Calculated properties

hybrid DFT (HSE06) run on strontium carbide [C2/m, No. 12] finished: least vertical distance from the electrons' band to the next, near its edge, in HSE06, up to 5 eV = 2.36 eV
hybrid DFT (HSE06) run on InAlO3 [Pnma] finished: least vertical distance from the electrons' band to the next, near its edge, in HSE06, up to 5 eV = 0.81 eV
hybrid DFT (HSE06) run on Al2 Ge2 O7 [Fdd2, No. 43] finished: least vertical distance from the electrons' band to the next, near its edge, in HSE06, up to 5 eV = 1.88 eV
hybrid DFT (HSE06) run on ordered Mg0.8Zn0.2O [Cmc21, No. 36] finished: least vertical distance from the electrons' band to the next, near its edge, in HSE06, up to 5 eV = 1.05 eV
hybrid DFT (HSE06) run on Ge3 O9 Y2 [P63/m, No. 176], carriers: electrons finished: least vertical distance from the electrons' band to the next, near its edge, in HSE06, up to 5 eV = 1.25 eV
hybrid DFT (HSE06) run on Ga5IrSi3O15 [P-1] finished: least vertical distance from the electrons' band to the next, near its edge, in HSE06, up to 5 eV = 0.97 eV
hybrid DFT (HSE06) run on Al1 Lu1 Te3 [Cmc21, No. 36], carriers: electrons finished: least vertical distance from the electrons' band to the next, near its edge, in HSE06, up to 5 eV = 0.29 eV
hybrid DFT (HSE06) run on Ge1 O3 Tl2 [C2/c, No. 15], carriers: electrons finished: least vertical distance from the electrons' band to the next, near its edge, in HSE06, up to 5 eV = 0.03 eV
hybrid DFT (HSE06) run on BeGeN2 [Pbam] finished: least vertical distance from the electrons' band to the next, near its edge, in HSE06, up to 5 eV = 1.32 eV
hybrid DFT (HSE06) run on SiO(SO4) [P212121] finished: least vertical distance from the electrons' band to the next, near its edge, in HSE06, up to 5 eV = 1.10 eV
hybrid DFT (HSE06) run on johachidolite CaAlB3O7 finished: least vertical distance from the electrons' band to the next, near its edge, in HSE06, up to 5 eV = 0.49 eV
hybrid DFT (HSE06) run on Ga2Al5IrO12 [P-1] finished: least vertical distance from the electrons' band to the next, near its edge, in HSE06, up to 5 eV = 0.49 eV
hybrid DFT (HSE06) run on As1 Cl1 O4 Sr2 [P21/c, No. 14] finished: least vertical distance from the electrons' band to the next, near its edge, in HSE06, up to 5 eV = 1.33 eV
hybrid DFT (HSE06) run on Al3 Ca1 O7 Sc1 [P-1, No. 2], carriers: electrons finished: least vertical distance from the electrons' band to the next, near its edge, in HSE06, up to 5 eV = 1.16 eV
hybrid DFT (HSE06) run on gallium vanadate [I-4, No. 82] finished: least vertical distance from the electrons' band to the next, near its edge, in HSE06, up to 5 eV = 0.41 eV
hybrid DFT (HSE06) run on Ga2Si3O9 [P-1], carriers: electrons finished: least vertical distance from the electrons' band to the next, near its edge, in HSE06, up to 5 eV = 1.93 eV
hybrid DFT (HSE06) run on PoO(TeO3) [Ima2] finished: least vertical distance from the electrons' band to the next, near its edge, in HSE06, up to 5 eV = 0.17 eV
hybrid DFT (HSE06) run on BaSi4O9 [Ama2], carriers: electrons finished: least vertical distance from the electrons' band to the next, near its edge, in HSE06, up to 5 eV = 1.13 eV
hybrid DFT (HSE06) run on Bi2Al4O9 [Pbam] finished: least vertical distance from the electrons' band to the next, near its edge, in HSE06, up to 5 eV = 0.56 eV
hybrid DFT (HSE06) run on Hf3 In4 O12 [P-1, No. 2], carriers: electrons finished: least vertical distance from the electrons' band to the next, near its edge, in HSE06, up to 5 eV = 2.22 eV
hybrid DFT (HSE06) run on As12 Ga14 In1 Sb3 [I-4, No. 82], carriers: electrons finished: least vertical distance from the electrons' band to the next, near its edge, in HSE06, up to 5 eV = 0.71 eV
hybrid DFT (HSE06) run on Be2 Ga1 N4 P1 [Pmn21, No. 31] finished: least vertical distance from the electrons' band to the next, near its edge, in HSE06, up to 5 eV = 0.64 eV
hybrid DFT (HSE06) run on ordered Mg0.8Cd0.2O [R-3m, No. 166] finished: least vertical distance from the electrons' band to the next, near its edge, in HSE06, up to 5 eV = 2.51 eV
hybrid DFT (HSE06) run on Ba1 Ni1 O2 [Cmcm, No. 63], carriers: electrons finished: least vertical distance from the electrons' band to the next, near its edge, in HSE06, up to 5 eV = 0.26 eV